According to BLYP, a neutral yttrium vacancy (site 2 of 2) in orthorhombic Y2Sc2AlPN4 (space group Imm2, no. 44) (supercell of 30 atoms) (remark: doubtful) has a net spin magnetization integrated over the cell of 0.000 μ_B and a largest local magnetic moment (spin contribution) of 0.001 μ_B.

According to DFT (PBEsol), a substitutional cadmium impurity (site 1 of 2) in 9R lithium (site fraction 1/48) has a ΔE_sub of -0.69 eV.